Simulation summary

| Formula | Space group | System | Theory | Remark | Result |
|---|---|---|---|---|---|
| Mg2ZrSnO6 | P4/mmm, #123 | - | PBE | - | electron band mass 0.26 m₀ |
| SnSi5 | Imm2, #44 | - | PBEsol | - | isotropic shear modulus μ (Hill approximation) 51.92 GPa; Hill-averaged Young's modulus 128.5 GPa |
| filled skutterudite LaFe4Sb12 | - | - | MACE-MPA-0 (machine-learned potential) | - | atomic volume 22.4 Å³/atom |
| Ge2SiN4 | Pm, #6 | - | PBEsol | - | E_f -0.42 eV atom⁻¹ |
| Si8C5Ge3 | Cm | - | LAK | - | density of states N(E) averaged over approximately E_F ± 0.4 eV 0.074 states/eV per atom |
| ScInGa2O6 | Cm, #8 | (001) biaxial strain, ε = +2% | PBE | - | largest O–ligand distance in the first coordination shell 2.271 angstrom; ε_⊥ (normal to the (001) plane) -1.552 % |
| SnGeO4 | P-3m1, #164 | ε_biax = +2% in the (0001) plane, all other strains zero | rVV10 | - | mean nearest-neighbor separation 2.080 angstrom; minimum first-shell distance around Sn 2.115 angstrom; largest Sn–ligand distance in the first coordination shell 2.115 angstrom |
| Pt2Mo-type MoNi2 | Immm, #71 | (001) biaxial strain, ε = +2% | LDA | - | density of states N(E) averaged over approximately E_F ± 0.2 eV 0.722 states/eV per atom; mean magnitude of the group velocity on the Fermi surface 3.928 10⁵ m/s |
| Co4SnP | P-6m2 | at 16 GPa | PBE | - | calculated band gap 0.00 eV |
| TaReS3Te | P3m1, #156 | - | PBE+D3(BJ) | - | density of states N(E) averaged over approximately E_F ± 0.2 eV 0.947 states/eV per atom |
| VZn2Al | P4/mmm, #123 | (100) biaxial strain, ε = -2% | PET-MAD-S 1.6 (machine-learned potential) | - | atomic volume 13.4 Å³/atom |
| PbI4 | P-43m, #215 | - | LDA | - | lowest ω_opt(Γ) (< 0 if imaginary) 26.57 cm-1 |
| Li4AgBr5 | I4/mmm, #139 | pressurized to 2 GPa | PBE | - | length of lattice vector a 3.899 angstrom; cell parameter along the c axis 27.48 angstrom; theoretical density 4.255 g/cc; mean nearest-neighbor separation 2.676 angstrom; minimum first-shell distance around Br 2.647 angstrom; largest Br–ligand distance in the first coordination shell 2.900 angstrom |
| Mn4InAlC2 | P-6m2, #187 | - | PBE | - | density of states N(E) averaged over approximately E_F ± 0.2 eV 0.660 states/eV per atom; near-E_F spin polarization -19.78 %; maximum site-projected spin moment 2.140 μB |
| LaScTiBiO6 | Pm, #6 | - | PBE | doubtful | density of states N(E) averaged over approximately E_F ± 0.2 eV 0.041 states/eV per atom |
| Ag5CuIn2 | Pmm2, #25 | - | PBE | - | length of lattice vector a 4.781 angstrom; lattice constant b 5.901 angstrom; cell parameter along the c axis 5.177 angstrom; theoretical density 9.466 g/cc; mean nearest-neighbor separation 2.906 angstrom; minimum first-shell distance around In 2.900 angstrom |